Calculated properties

interstitial Se inside the layer in free-standing monolayer WSe2 (2H) under 2% biaxial compression was studied in dielectric-dependent range-separated hybrid r²SCAN (remark: the same atoms are lower as another defect; such values missed their lab check), where its double donor level (2+/+) above E_v equals 0.21 eV, its double donor level (2+/+) below E_c equals 2.46 eV, its absolute (+2/+1) transition level (vacuum level = 0) equals -5.49 eV, its donor level (+/0) above E_v equals 1.09 eV, its donor level (+/0) below E_c equals 1.58 eV and its absolute (+1/0) transition level (vacuum level = 0) equals -4.61 eV.
An Au interstitial defect (Auᵢ) in monoclinic hafnium oxide (space group P2₁/c, #14) (spin magnetic moments of 1 and 0 μB in charge states 0 and -1, respectively) was studied in DD-r²SCAN (remark: one charge is never the lowest (negative U)), where its acceptor level (0/-) above E_v equals 4.02 eV and its acceptor level (0/-) below E_c equals 2.57 eV.
Within HSE, N on O's site next to interstitial H in alpha-Al2O3 (space group R-3c) (in its lowest form at each charge) (remark: the pair may not be bound; not checked against measurements) is found to have a transition level (0/2-) above E_v of 6.88 eV, a linear pressure coefficient of ε(0/-2) − E_VBM of 18 meV/GPa and a pressure coefficient of the energy separation from the (0/-2) level up to the CBM of 33 meV/GPa.
freestanding 1T-SnS₂ monolayer with one In adatom was studied in rev-vdW-DF2 (remark: such values missed their lab check), where its double donor level (2+/+) above E_v equals -0.98 eV, its double donor level (2+/+) below E_c equals 2.46 eV and its absolute (+2/+1) transition level (vacuum level = 0) equals -7.92 eV.
Within DD-r²SCAN, the N-vacancy pair (NO–VIn) in IGZO (space group P2/m, #10) (cation-ordered structure, lowest-energy configuration for each charge state) (remark: its two charges lie on unlike sites or axes; not checked against measurements) is found to have a donor level (+/0) above E_v of 2.79 eV, a linear pressure coefficient of ε(+1/0) − E_VBM of 9 meV/GPa and a pressure coefficient of the energy separation from the (+1/0) level up to the CBM of 14 meV/GPa.
Within DD-RSH-CAM, a Cu interstitial defect (Cuᵢ) in zincblende zinc telluride (remark: a lower state may be missing; the guest may have taken a host atom's site; spin-orbit coupling matters here, and is left out; less sure for a partly filled d or f shell; this method missed its lab check) is found to have a transition level (+/-) above E_v of 2.20 eV and a transition level (+/-) below E_c of 0.61 eV.
Within G₀W₀@r²SCAN + r²SCAN relaxation energies, interstitial Cu in MgAl2O4 spinel (space group Fd-3m) (remark: a lower state may be missing; less sure for a partly filled d or f shell; the host's gap may be too narrow; not converged with the cell's size; not checked against measurements) is found to have a double donor level (2+/+) above E_v of 3.27 eV.
Within HSE, N₂ substituting for S in freestanding monolayer 2H-MoS₂ (remark: the same atoms are lower as another defect; such values missed their lab check) is found to have a donor level (+/0) above E_v of 0.36 eV, a donor level (+/0) below E_c of 1.86 eV, an absolute (+1/0) transition level (vacuum level = 0) of -6.01 eV, an acceptor level (0/-) above E_v of 1.94 eV, an acceptor level (0/-) below E_c of 0.29 eV and an absolute (0/-1) transition level (vacuum level = 0) of -4.44 eV.
A Ge-for-N substitution (GeN) in wurtzite gallium nitride (space group P6₃mc, #186) (spin magnetic moments of 2 and 1 μB in charge states +1 and 0, respectively) was studied in HSE, where its donor level (+/0) above E_v equals 1.33 eV and its donor level (+/0) below E_c equals 1.88 eV.
Within DD-RSH-CAM, an As interstitial defect (Asᵢ) in rutile germanium dioxide (space group P4₂/mnm, #136) (remark: a lower state may be missing; the host's gap may be too wide; this method missed its lab check) is found to have a transition level (3+/+) above E_v of 4.25 eV and a transition level (3+/+) below E_c of 0.98 eV.
Pt on Si's site in diamond cubic Si (space group Fd-3m) (net spin 0 μB at charge +2 and 1 μB at charge +1) was studied in HSE, where its double donor level (2+/+) above E_v equals 0.04 eV and its double donor level (2+/+) below E_c equals 1.10 eV. Experimentally, Si (Fd-3m) has a defect level above the valence band of 0.09 eV (single crystal, for Pt, double donor, +/++, substitutional, DLTS) and a defect level above the valence band of 70 meV (for Pt, double donor, ++/+, approximate).
A Si-for-Mo substitution (SiMo) in alpha-molybdenum ditelluride was studied in G₀W₀@r²SCAN + r²SCAN+rVV10 relaxation energies (remark: not converged with the cell's size; a charge may not be stable; not checked against measurements), where its double donor level (2+/+) above E_v equals 0.01 eV.
Within DD-r²SCAN, a vacant O site (VO) in rocksalt magnesium oxide (most favourable atomic arrangement for each defect charge) (remark: not checked against measurements) is found to have a donor level (+/0) above E_v of 5.02 eV, a linear pressure coefficient of ε(+1/0) − E_VBM of -2 meV/GPa and a pressure coefficient of the energy separation from the (+1/0) level up to the CBM of 67 meV/GPa.
The B-F pair (B_C–Fᵢ) in 4H-silicon carbide (most favourable atomic arrangement for each defect charge) was studied in DD-r²SCAN (remark: not checked against measurements), where its donor level (+/0) above E_v equals 0.74 eV, its linear pressure coefficient of ε(+1/0) − E_VBM equals 5 meV/GPa and its pressure coefficient of the energy separation from the (+1/0) level up to the CBM equals -2 meV/GPa.
Within r²SCAN+rVV10 with HSE06 band edges, C on Se's site in monoclinic As2Se3 (space group P21/c) (on the 4e site with 2 As neighbours at a mean 2.41 Å) (remark: a lower state may be missing) is found to have a transition level (0/2-) above E_v of 1.56 eV and a transition level (0/2-) below E_c of 0.43 eV.
A H-for-O substitution (HO) in lead zirconate (space group Pbam, #55) (occupying the 4g lattice site, which has 2 zirconium and 1 lead nearest neighbours at 2.21 Å on average) was studied in r²SCAN with HSE06 band edges (remark: the host's gap is unsure; the carriers probably lie mostly on the host's atoms; this method missed its lab check), where its transition level (+/-) above E_v equals 3.33 eV and its transition level (+/-) below E_c equals 0.52 eV.